Simulation summary

We ran B3LYP-D4/C-PCM with no outer waters on aqueous-phase [TiF$_5$(H$_2$O)]− (octahedral, spin multiplicity 1) and found that its harmonic wavenumber of the highest-frequency mode is 3826 cm^-1.
When the wet-chemical oxidation of the Si-C bond in a SiOCH low-k dielectric (SiF$_3$-CH$_3$ cluster) by aqueous H$_2$SO$_5$ (3 additional explicit water molecules, 1 M preassociated etchant, stepwise oxidation) is calculated with ωB97M-V/SMD//B3LYP-D4 (remark: this method missed its lab check; B3LYP-D4 and ωB97M-V disagree, so the saddle may be misplaced; probably too high, as this functional overestimates saddles with a long O-O bond), the largest free energy barrier at 25 °C measured from the reactants or any preceding minimum is 158.6 kJ mol⁻¹ and the log10 of the per-bond transition state theory rate in s⁻¹ at 25 °C with 1 M preformed etchant complex is -15.0.
We ran PBEsol on r2SCAN geometries on Co on Ti's site in Ti5Si3 (P63/mcm) (the lowest of the inequivalent sites, rich limits set by the pure elements or spontaneous vacancies, ignoring other compounds) (remark: not checked against measurements) and found that its defect formation energy of dissolved Co, Ti-rich chemical potentials, bulk Co reference is 0.75 eV and its defect formation energy of dissolved Co, Si-rich chemical potentials, bulk Co reference is -0.60 eV.
When the interstitially O-doped Σ5 (310)[001] symmetric tilt GB in CsCl-type NiAl (solute concentration per unit boundary area: 1.29 nm⁻²) is calculated with PBEsol + Landauer transport (remark: the same calculation in r2SCAN missed its lab check on pure metals' clean boundaries), the excess specific resistance relative to the clean boundary is 0.075 fΩ m², the Sharvin-corrected specific resistance is 0.632 fΩ m², the mean probability of electron backscattering at the interface is 38.9 % and the Landauer conductance per unit cross-sectional area is 0.6153 ×10¹⁵ S/m².
We ran DFT (r2SCAN) on oxygen vacancy, amorphous InGaZnO$_4$, 3 K/ps cooling (average for O sites with 1 In, 1 Ga and 1 Zn nearest neighbors) (remark: a learned potential made the glass; not checked against measurements) and found that its energy relative to the mean O site, charge state +2 is 0.12 eV.
When an extra Li atom in amorphous Al2O3 (charge +1, mean over cells) is calculated with DFT (r2SCAN) (remark: a learned potential made the glass), the Bader charge of Li at the transition state of migration is 0.88 e, the N↑ − N↓ at the saddle point of migration is 0 Bohr magnetons, the d$_{min}$(Li–X), X = any atom, migration saddle point is 1.75 Å and the E$_{strain}$ of the glass (transition state of migration) is 1.27 eV.
We ran r2SCAN+rVV10//rev-vdW-DF2 on Al(CH$_3$)$_3$I(a) → Al(CH$_3$)$_3$(a) + I(a) on Al$_3$Sc(111)-Al/Sc (remark: the same calculation in rev-vdW-DF2 missed its lab check; an adsorbate has partly split) and found that its activation energy from the adsorbed reactant is 0.09 eV.
We ran r2SCAN ΔSCF on r2SCAN+rVV10 geometries on a surface Hf atom (bonded to 7 O; 1.4 Å below the surface's top heavy atom; one of 3 alike) of clean monoclinic HfO$_2$($\bar{1}$11) surface (remark: its lab check passed, but had no case like this; less sure for a transition metal in a compound) and found that its ΔE$_B$(Hf 4f7/2) relative to the substrate line is -0.23 eV, its initial-state contribution to the Hf 4f7/2 core-level shift relative to the substrate peak is -0.37 eV and its ΔBE_final(Hf 4f7/2) vs. substrate peak is 0.14 eV.